First-principles data

Crystal & Case & Theory & Remark & Energy of the initial state with respect to the neutral site plus free H2O [eV] & Transition-state energy relative to the isolated neutral site and gas-phase H2O [eV] & Relative energy of the final state (zero: separated neutral site and H2O gas molecule) [eV] \\
\hline
non-defective Si-O bond near the SiO2-on-4H-SiC interface (polar faces, model 4) & 1.4 Å into the amorphous SiO2 from interface 1, the Si face, (0001), of 4H-SiC against SiO2, total charge 0, reaction: Si-O + H2O → Si-OH + H-O & HISS & one path at one site in one model; not checked against measurements & -0.06 & 1.54 & 0.81 \\
V_O near the interfaces of SiO2 on polar-terminated GaN & 3.0 Å into the amorphous SiO2 from interface 1, the Ga face, (0001), of GaN against SiO2, total charge 0, reaction: Si-Si + H2O → Si-OH + H-Si & r²SCAN+rVV10 & one path at one site in one model; may include a change elsewhere in the stack; not checked against measurements & -0.99 & 0.02 & -1.79 \\
missing O atom near the interface of amorphous La2O3 with amorphous SiO2 & 5.9 Å into the amorphous SiO2 from interface 1, total charge 0, reaction: Si-Si + H2O → Si-OH + H-Si & r²SCAN+rVV10 & one path at one site in one model; not checked against measurements & -0.58 & 0.52 & -1.83 \\